Computed values

Compound, Space group, System, Method, Remark, Result, experiment
ZnCd2MgS4, P3m1, -, GGA-PBE, -, average electron effective mass 0.17 m0, -
Ge3Si, P63mc, "(10-10) surface, 10.2 Å film, hydrogen-capped", HSE06@PBE, -, calculated VBM–CBM gap 1.46 eV, -
In2SeS, R3m, "In_i^{×}, 28-atom cell, from the pure elements", PBE+D3(BJ), doubtful, energy of formation 1.66 eV, -
LiIO3, P63, "N_O, 16.7% N", PBE+D3(BJ), -, calculated largest energy gap near the Fermi level 1.510 eV; calculated energy separation between the highest filled and lowest empty states 0.577 eV, undoped LiIO3 (P63): band gap = 4.37 eV (298 K)
Nb3Ta (110) surface, Fm-3m, 4.7 Å film, GGA-PBE, -, "near-Fermi-level density of states (DOS, window half-width ≈ 0.2 eV) 1.422 states/eV per atom", -
bronze-phase TiO2, -, -, GGA-PBE, -, formation enthalpy -3.03 eV/atom, TiO2 (phase not stated): formation enthalpy = -944.7 kJ/mol (298 K)
Fe3Ge (111) surface, Pm-3m, 4.2 Å film, GGA-PBE, -, net spin moment 1.70 Bohr magnetons per atom, -
NbCs2F6, P-3m1, "Cs_i^{×}, 27-atom cell, from the pure elements", PET-OMat-S (machine-learned potential), -, energy of formation 1.32 eV, -
Pd5Ti3 (110) surface, P4/mmm, 11.7 Å film, r²SCAN, -, "near-Fermi-level density of states (DOS, window half-width ≈ 0.2 eV) 0.757 states/eV per atom", -
HgCd3Te2S2, Cm, -, PBEsol+D3(BJ), doubtful: it includes the strain energy of another functional's geometry, mixing energy relative to Cd3HgTe4 and Cd3HgS4 in the Cm structure 43.10 meV per atom, -
BiNb6Sb, Pm-3, "Sn_Sb, 1 in 4", GGA-PBEsol, -, substitution energy 0.43 eV, -
MoZrTe8, P422, -, PET-OMat-S (machine-learned potential), -, arithmetic mean of the Voigt and Reuss shear moduli 19.04 GPa; E_Hill 46.02 GPa; C11 69.63 GPa; C12 10.15 GPa; C13 4.67 GPa; C33 60.08 GPa, -
Ga2Li3 (0001) surface, R-3m, 4.6 Å film, GGA-PBEsol, doubtful, workfunction 2.73 eV, -
Al2Sc3N5 (010) surface, Immm, 4.4 Å film, GGA-PBE, -, ionisation energy 3.79 eV, -
SnSSe, P21/m, -, PBE+D3(BJ), -, mean interlayer d-spacing 5.940 Å, -
InNa3O2, Pmmm, "neutral Na vacancy (12-fold site), 24-atom cell", GGA-PBE, -, "near-Fermi-level density of states (DOS, window half-width ≈ 0.4 eV) 0.294 states/eV per atom", -
wurtzite CdTe, P63mc, -, DFT-LDA, -, length of lattice vector a 4.534 Å; c 7.444 Å; theoretical density 6.014 g/cm³; ⟨dNN⟩ 2.781 Å; shortest interatomic distance 2.781 Å, "a = 4.57, c = 7.47 Å (hexagonal), density = 5.9 g/cm³ (wurtzite, 300 K)"
VHf3O8, C2/m, -, GGA-PBEsol, doubtful, formation enthalpy -3.17 eV/atom, -
GaLu2Mg (110) surface, Fm-3m, 10.0 Å film, SCAN, doubtful: it includes the strain energy of another functional's geometry, surface formation energy 1.07 J/m², -
Al2Ga2InP5, Imm2, -, DFT-LDA, -, formation enthalpy -0.44 eV/atom, -
In, Fm-3m, "(110) surface, 11.8 Å film", BLYP, -, surface formation energy 0.19 J/m², In (I4/mmm): mean surface energy = 0.63 J/m² (generally measured just below the melting point)
VAsO5, Pmn21, "P_As, 1 in 4", HSE03, -, calculated largest energy gap near the Fermi level 2.662 eV; calculated energy separation between the highest filled and lowest empty states 2.662 eV, -
marcasite-type RuAs2, -, "Se_As, 1 in 16", GGA-PBEsol, -, substitution energy 0.20 eV, -
α-FeBiO3, -, -, GGA-PBE, not the ground state, net spin moment 0.75 Bohr magnetons per atom, "FeBiO3 (perovskite): saturation moment per atom = 0.01 μB (in a saturating field, 5 K, weak ferromagnetism of canted antiferromagnet, epitaxial film, SQUID magnetometry)"
In2Sc2YN5, Immm, "Si_N (next to 2 In and 4 Sc), 4% Si", GGA-PBE, -, length of lattice vector a 3.342 Å; b-axis lattice constant 4.758 Å; c 16.65 Å; average distance from the dopant site to its 6 nearest neighbors 2.568 Å; atomic volume change ΔΩ/Ω0 3.442 %, -
SiGe, Iba2, -, MACE-MPA-0 (machine-learned potential), -, atomic volume 19.8 Å^3/atom, -
Bi2O2IBr, Pmn21, -, r²SCAN, -, atomic volume 24.5 Å^3/atom, -
Sc2AlN3, C2/m, -, GGA-PBEsol, -, Al–neighbour distance averaged over the 6 closest atoms 2.156 Å, -
Zn2SSe, I-42m, "P_S (site 2 of 2), 12.5% P", GGA-PBE, doubtful, net μ_spin per cell 0.331 μB; maximum local spin moment 0.070 μB, -
CuPt-ordered Ga2PAs, R3m, "(11-20) surface, 4.0 Å film", PET-OMat-S (machine-learned potential), -, surface formation energy 0.49 J/m², -
SnCdTe3 (11-20) surface, R3m, 6.6 Å film, GGA-PBE, -, surface formation energy 0.20 J/m², -
C15 Cr2Nb, Fd-3m, "Mo_Cr, 1 in 16", GGA-PBE, doubtful, "near-Fermi-level density of states (DOS, window half-width ≈ 0.4 eV) 1.043 states/eV per atom", -